Calculated properties

Task: estimate the PET-OMat-S (machine-learned potential) result for Ga<sub>4</sub>PAs<sub>2</sub>Sb (I-42m, no. 121).
Answer: bulk modulus B 58 GPa

Experimentally, Te (P3121) has a bulk modulus of 23 GPa (298 K).
Q: What does PET-OMAD-S (machine-learned potential) give for Te (C2, no. 5)?
A: The bulk modulus B is 33 GPa.

Task: estimate the SevenNet-0 (machine-learned potential) result for Y3NiAl5 (P-62m).
Answer: bulk modulus B 77 GPa

Q: What does MACE-MPA-0 (machine-learned potential) give for LaNi3Zn2 (Cmmm)?
A: The bulk modulus B is 95 GPa.

Q: What does GGA-PBEsol give for SrIrZn<sub>2</sub> (R3m, no. 160)?
A: The bulk modulus B is 68 GPa.

Q: What does GGA-PBEsol give for Ir3Zn (P-6m2)?
A: The bulk modulus B is 301 GPa.

Task: estimate the PET-OMat-S (machine-learned potential) result for ScIrGa5 (P4/mmm).
Answer: bulk modulus B 93 GPa

Q: What does GGA-PBEsol give for KLi<sub>2</sub>P (R3m, no. 160)?
A: The bulk modulus B is 24 GPa.

Task: estimate the GGA-PBEsol result for Y<sub>2</sub>Hf<sub>2</sub>O<sub>7</sub> (C2/m, no. 12).
Answer: bulk modulus B 112 GPa

Task: estimate the MACE-MPA-0 (machine-learned potential) result for Zr<sub>2</sub>PdCu<sub>3</sub>In<sub>2</sub> (P-4m2, no. 115).
Answer: bulk modulus B 122 GPa

Q: What does GGA-PBEsol give for CaFeBiHfO<sub>6</sub> (R3, no. 146) (remark: not the ground state)?
A: The bulk modulus B is 138 GPa.

Task: estimate the PET-OMAD-S (machine-learned potential) result for PtNiSi4 (R-3m).
Answer: bulk modulus B 148 GPa

Q: What does HSE give for TiCr<sub>2</sub>CN<sub>2</sub> (P3m1, no. 156) (remark: doubtful)?
A: The bulk modulus B is 304 GPa.

Q: What does PET-OMAD-S (machine-learned potential) give for Ga3BNP3 (Amm2)?
A: The bulk modulus B is 111 GPa.

Task: estimate the rVV10 result for As<sub>4</sub>SO<sub>3</sub> (P1, no. 1).
Answer: bulk modulus B 26 GPa

Task: estimate the GGA-PBEsol result for Zr<sub>8</sub>In (I4/mmm, no. 139).
Answer: bulk modulus B 99 GPa

Task: estimate the PET-OMat-S (machine-learned potential) result for Pd<sub>2</sub>CuZn (C2/m, no. 12).
Answer: bulk modulus B 142 GPa

Task: estimate the GGA-PBEsol result for IrAgIn<sub>2</sub> (Pmmm, no. 47).
Answer: bulk modulus B 125 GPa

Task: estimate the PET-OMAD-S (machine-learned potential) result for In<sub>5</sub>N<sub>2</sub>As<sub>2</sub>Sb (R3m, no. 160).
Answer: bulk modulus B 62 GPa

Task: estimate the GGA-PBEsol result for Hf2PbGeO8 (Cmmm).
Answer: bulk modulus B 199 GPa

Task: estimate the GGA-PBEsol result for Rh<sub>2</sub>CoNi (C2/m, no. 12).
Answer: bulk modulus B 246 GPa

Task: estimate the PET-OMAD-S (machine-learned potential) result for Mo3Pb (Pm-3n).
Answer: bulk modulus B 217 GPa

Task: estimate the MACE-MPA-0 (machine-learned potential) result for LaCu<sub>2</sub>Pt<sub>3</sub> (Cmmm, no. 65).
Answer: bulk modulus B 146 GPa

Task: estimate the GGA-PBEsol result for Ga<sub>2</sub>Al<sub>2</sub>As<sub>3</sub>Sb (Amm2, no. 38).
Answer: bulk modulus B 64 GPa

Q: What does GGA-PBEsol give for NbRuPtCu (Pmmm, no. 47)?
A: The bulk modulus B is 255 GPa.

Task: estimate the GGA-PBEsol result for Cs<sub>3</sub>AuBr<sub>2</sub> (I4/mmm, no. 139).
Answer: bulk modulus B 12 GPa

Task: estimate the GGA-PBEsol result for BaLaTi<sub>2</sub>O<sub>6</sub> (P4/mmm, no. 123).
Answer: bulk modulus B 189 GPa

Task: estimate the PET-MAD-S 1.6 (machine-learned potential) result for Ca2NF (Fd-3m).
Answer: bulk modulus B 73 GPa

Task: estimate the SevenNet-0 (machine-learned potential) result for Ta<sub>2</sub>WCu (Fm-3m, no. 225).
Answer: bulk modulus B 202 GPa

Task: estimate the SevenNet-l3i5 (machine-learned potential) result for SnGe<sub>4</sub>SSe<sub>4</sub> (R3m, no. 160).
Answer: bulk modulus B 33 GPa

Q: What does PET-MAD-S 1.6 (machine-learned potential) give for MgSn<sub>2</sub>S<sub>3</sub> (P-3m1, no. 164)?
A: The bulk modulus B is 62 GPa.

Task: estimate the PET-OMAD-S (machine-learned potential) result for BaTiV<sub>2</sub>O<sub>8</sub> (P-3m1, no. 164).
Answer: bulk modulus B 73 GPa